Calculated properties

borophosphosilicate glass with three B and two P to 14 Si (modelled as Si28B6P4O75), reaction B-O + HF → B-F + H-O of one molecule with one B-O bond, at one 1.36 Å bond picked as typical, with the attacked B bonded to 3 O, and the leaving O to 1 B and 1 Si at an angle of 127° to the bond, with the molecule beside it, before it reacts
functional: r²SCAN+rVV10
remark: the glass is a bond-switching model
distance of the departing oxygen atom from the attacked boron atom: 1.36 Å
B–F distance (attacked atom to the molecule's F): 4.42 Å
interatomic distance between the reacting molecule's F and the migrating H: 0.96 Å
leaving O–transferred H separation: 5.54 Å

borosilicate glass with four B to 15 Si (modelled as Si30B8O72), reaction B-O + HF → B-F + H-O of one molecule with one B-O bond, at one 1.37 Å bond picked for a low transition state, with the attacked B bonded to 3 O, and the leaving O to 1 B and 1 Si at an angle of 124° to the bond, in the product
functional: r²SCAN+rVV10
remark: the glass is a bond-switching model
distance of the departing oxygen atom from the attacked boron atom: 2.40 Å
B–F distance (attacked atom to the molecule's F): 1.35 Å
interatomic distance between the reacting molecule's F and the migrating H: 2.42 Å
leaving O–transferred H separation: 0.97 Å